First-principles data

compound; space group; case; theory; remark; result
In2CdSeTe3; P1; -; MS0; -; hole eff. mass (directional harmonic avg.) 0.257 m_0
Bi2S3; C2/m; -; r2SCAN+rVV10; without LO-TO splitting; highest-frequency Γ mode without LO–TO splitting 269 cm⁻¹
Be2CdZn3Te6; P3m1; +4.5% shear strain between [1-100] and [11-20]; PBEsol; -; minimum optical phonon frequency ω_min at the Γ point (imaginary modes negative) 24.34 cm⁻¹
Cd4SSe2Te; P-4m2; -; Stillinger-Weber (force field); -; "Hill shear modulus 28.47 GPa; VRH-averaged elastic modulus E 72.04 GPa; C11 87.63 GPa; C12 26.94 GPa; C13 36.84 GPa; C33 84.26 GPa"
TiAu2Cu; P4/mmm; -; PET-OMat-S (machine-learned potential); -; enthalpy of formation -0.27 eV/atom
NiIrW2; P4/mmm; -; r2SCAN; -; "bulk resistivity × MFP, basal plane 8.852 10⁻¹⁶ Ω m²; ρλ along the c-axis 14.18 10⁻¹⁶ Ω m²"
AlAuS2; I-42d; -; TASK; -; hole eff. mass (directional harmonic avg.) 1.126 m_0
Cu5Mg; P6/mmm; -; mBEEF; -; density of states within about 0.2 eV of the Fermi energy 0.312 states/eV per atom
Na8Se3S; Pm-3m; -; PBEsol; -; static k value 7.1
Ga5P4Sb; R3m; -; HISS+SOC; doubtful; electron band mass 0.21 m_0
Cu2Y3; Cmmm; -; PET-OMAD-S (machine-learned potential); -; enthalpy of formation -0.18 eV/atom
rhombohedral BiAlO3; R3c; -; HSE06; -; calculated bandgap 4.15 eV
TeCl3; Cm; pressurized to 2 GPa; DSH; -; calculated bandgap 4.53 eV
VYO4; I41/amd; shear strain of +4.5% between the [001] and [100] directions; vdW-DF-cx; -; "strain energy Es 4.060 meV atom⁻¹; τ 2.016 GPa"
BiAlCd2O6; R3; -; PBEsol; -; electron band mass 0.18 m_0
PtPd2MnO6; Cmmm; -; PBEsol; -; magnetic moment per atom 0.35 μB/atom
GaAlNa2S4; I-4; -; r2SCAN; -; "minimum optical phonon frequency ω_min at the Γ point (imaginary modes negative) 95.49 cm⁻¹; ε∞ (isotropic average) 4.019; mean long-wavelength refractive index 2.005; double refraction (ne − no) 0.002"
PbSi3CGe3; Amm2; biaxially strained by +2.25% in the (010) plane; PBEsol; -; "density of states within about 0.2 eV of the Fermi energy 0.291 states/eV per atom; strain energy Es 4.107 meV atom⁻¹; ⟨σ∥⟩ (tension positive) 1.621 GPa"
Zn3PdBa; I4mm; -; HSE06; -; enthalpy of formation -0.39 eV/atom
InAlZn2Ag2Se6; P1; -; r2SCAN+D3(BJ)-ATM; -; "hole eff. mass (directional harmonic avg.) 0.904 m_0; mixing enthalpy with respect to Cm AgZnInSe3 and Cm AgZnAlSe3 1.354 meV atom⁻¹"
Ni2TaHfGe4; P4mm; -; PET-OMat-S (machine-learned potential); -; "C44 87.57 GPa; Poisson's ratio (Voigt–Reuss–Hill average) 0.299; vL (polycrystal) 4.763 km s⁻¹; shear sound speed (polycrystalline) 2.551 km s⁻¹; Debye temperature from elastic wave velocities 340.4 K"
Co2LiSi; Fm-3m; lattice fixed to that of MnCo2Si; r2SCAN; -; "mean nearest-neighbour distance 2.418 angstrom; average nearest-neighbor distance at the 8-coordinate Li site 2.418 angstrom"
HgBa2; I4/mmm; -; LDA; doubtful: it includes the strain energy of another functional's geometry; enthalpy of formation -0.40 eV/atom
NiZrAs; P63/mmc; -; PBEsol; -; "density 7.967 g/cm³; mean nearest-neighbour distance 2.447 angstrom; lattice parameter a 3.869 angstrom; cell parameter along the c axis 7.229 angstrom; average nearest-neighbor distance at the 12-coordinate Zr site 2.873 angstrom"
TaRb2SCl5; I4mm; -; DD-RSH-CAM; -; calculated bandgap 4.97 eV
PtCuF6; R-3; ε_[0001] = -2%, uniaxial; PBEsol+DMFT; -; "maximum dynamically screened moment of a d shell in the paramagnetic state 0.950 Bohr magnetons; largest instantaneous d-electron local moment 0.985 Bohr magnetons"
GaIn5Rh4Ru2; I4mm; -; PBEsol; -; B0 183 GPa
Al5Cu; P-1; lattice fixed to that of AgAl5; PBEsol; -; "mean nearest-neighbour distance 2.776 angstrom; average nearest-neighbor distance at the 12-coordinate Cu site 2.814 angstrom"
AlZnPtRu; F-43m; -; vdW-DF; -; enthalpy of formation -0.63 eV/atom
SnInNaF6; P312; -; HISS; -; volume 18.8 Å³ per atom
AuAgCl4; C2/c; biaxially strained by -2% in the (001) plane; HSE06+D3(BJ); -; minimum optical phonon frequency ω_min at the Γ point (imaginary modes negative) 28.44 cm⁻¹
BeHg2ZnTe4; R3m; +2.4% biaxial strain in the (10-10) plane; PBEsol; -; volume 30.4 Å³ per atom